{"compound": "NiPSeS2", "system": "two-dimensional (2D) nanosheet", "method": "DFT (PBE)", "remark": "not the ground state; doubtful: the cell and its end members may not have kept one structure", "ΔE_mix vs. isostructural 2D NiPS3 and 2D NiPSe3 [meV/atom]": 4.746}